DFT results

We ran DFT (PBEsol) on the (111) surface of VNiBe2 (space group Fm-3m) and found that its surface energy is 2.89 J/m².

We ran HSEsol on CdAlSiAs3 (space group Cc) (remark: without LO-TO splitting) and found that its top optical phonon is 418 cm⁻¹.

When Al6N5 (space group P3m1) is calculated with r²SCAN, for the best-conducting or the mean polarisation, the photon energy at which transitions between bands give an ε2 of 1 for the best-conducting or the mean polarisation is 0.92 eV and the energy of the lowest plasmon for the best-conducting or the mean polarisation is 2.46 eV.

We ran G0W0@r²SCAN on SrCu2Ga8 (space group I4/mmm) (start: r²SCAN) and found that its lifetime of electrons at 2 eV by G0W0 is 14.6 fs, its inelastic mean free path of electrons at 2 eV by G0W0 is 9.5 nm, its lifetime of holes at 2 eV by G0W0 is 10.3 fs, its inelastic mean free path of holes at 2 eV by G0W0 is 6.9 nm and its inelastic mean free path of electrons at 5 eV by G0W0 is 2.4 nm.